{"compound": "Mo3B2", "space_group": "#127", "system": "single silicon impurity atom", "method": "r2SCAN", "ΔH_sol(Si) [eV]": 0.18, "enthalpy of solution of Si at saturation [eV]": 1.49, "volume change per Si solute atom [Å³]": 7.6}